crystal  system  method  lowest sum of Hirshfeld atomic charges over one CH group [e]  max. signed Hirshfeld charge on one CH group [e]  minimum Hirshfeld spin population of an individual CH moiety  highest Hirshfeld spin population on one CH group
gaseous C6H6⁺  doublet, cation of: benzene  ωB97X-D3(BJ)  0.13  0.23  0.06  0.37